Formula; Symmetry; Functional; Result
NiBiB₃O₇; Aem2; r2SCAN+U; "nearest neighbours (B–O) 1.42 Å; nearest neighbours (Ni–O) 1.99 Å; nearest neighbours (Bi–O) 2.22 Å"
Rb2Tl2Se2S; C2/m; r2SCAN+rVV10; "nearest neighbours (Tl–S) 2.64 Å; nearest neighbours (Tl–Se) 2.87 Å; nearest neighbours (Rb–S) 3.28 Å"